Calculated properties

At the optB88-vdW level, a sheet of ZrSnPtS6 (space group Cm) (1 layer) shows an electron band mass of 0.95 m₀.
At the r2SCAN+rVV10 level, TiO (space group P-62m) (remark: doubtful: the average over energy may be far from the value at the Fermi level itself, and can even change the other way) shows a density of states within about 0.4 eV of the Fermi energy of 0.186 states/eV per atom.
At the DFT-PBEsol level, the (10-11) rhombohedral Co2Ni3 surface (space group R-3m, #166) (8.4 Å thick film) shows a density of states within about 0.2 eV of the Fermi energy of 1.283 states/eV per atom, a spin polarization near the Fermi level of -75.80 % and a largest local magnetic moment (spin contribution) of 1.886 Bohr magnetons.
According to DFT-PBEsol, the (001) surface of La2Au4Ag3 (space group Fmmm) (14.5 Å film) has a work function Φ of 3.9 eV.
At the DFT-r2SCAN level, the (11-20) surface of Ba2NiCu (space group R3m) (8.6 Å film) shows a theoretical energy gap of 0.0 eV.
According to DFT-PBEsol, a neutral S vacancy (site 2 of 4) in HgZn4S4Se (space group Cm) (30-atom cell, from the pure elements) has an E_f of 1.0 eV.
According to DFT-HSE06, the (110) tetragonal Ti5Zn4Al surface (space group P4/mmm, #123) (7.9 Å thick film) has a density of states within about 0.2 eV of the Fermi energy of 0.391 states/eV per atom, a spin polarization near the Fermi level of 0.74 % and a largest local magnetic moment (spin contribution) of 1.438 Bohr magnetons.
At the optB88-vdW level, a film with its surfaces parallel to the (001) planes of TaPt2 (t_film ≈ 8 Å, surface ∥ parent {11-20}_hex) shows a density of states within about 0.2 eV of the Fermi energy of 0.522 states/eV per atom.
At the PET-OMAD-S (machine-learned potential) level, triclinic Ag4In2B2PSe7 (space group P1, #1) (dopants on nearby sites) shows a pair interaction energy E_int (negative values indicate attraction) of 0.204 eV.
At the DFT-PBEsol level, Ag4Zn4InGa3 (space group P3m1) shows a mass per unit volume of 8.492 g/cm³, an average nearest-neighbour interatomic distance of 2.725 Å, an a-axis lattice constant of 5.915 Å, a length of lattice vector c of 6.562 Å, a mean interatomic distance between gallium and its 12 nearest neighbouring atoms of 2.876 Å and a mean interatomic distance between indium and its 12 nearest neighbouring atoms of 2.911 Å.
According to DFT-PBEsol, rhombohedral Ba2Bi2NiTe2O12 (space group R-3, #148) has a formation energy from the elements of -1.6 eV/atom.
According to vdW-DF2, trigonal Cs2LiCrBr6 (space group P-3m1, #164) has a largest local magnetic moment (spin contribution) of 2.848 Bohr magnetons.
According to HSEsol, orthorhombic NbRh (space group Pmma, #51) has a density of states within about 0.4 eV of the Fermi energy of 0.729 states/eV per atom.
At the DFT (LDA) level, tetragonal Cd2Sn2SeS2Te (space group P4mm, #99) shows a density of states within about 0.4 eV of the Fermi energy of 0.185 states/eV per atom.
According to DFT-r2SCAN, Sc substituting for Mo (site 1 of 2) in δ-MoN (space group P63mc) (1 in 16) has an a-axis lattice constant of 5.761 Å, a length of lattice vector c of 5.628 Å and a change in average atomic volume of 0.647 %.
According to DFT-r2SCAN, the neutral V_Si defect (site 2 of 5) in orthorhombic GeSi8C3 (space group Pmm2, #25) (48-atom supercell) has a largest displacement magnitude among host-lattice atoms of 0.509 Å.